Calculated properties

zinc-blende GaAs (space group F-43m), Sn on As's site, charge 0, spin 1/2, about C1 symmetry by PBEsol on HSE06 geometries (remark: probably depends on the cell's size; sensitive to the k-mesh) => total spin-up minus spin-down population of the As atoms 0.60 electrons, total spin-up minus spin-down population of the Ga atoms 0.26 electrons, total spin-up minus spin-down population of the Sn atoms 0.13 electrons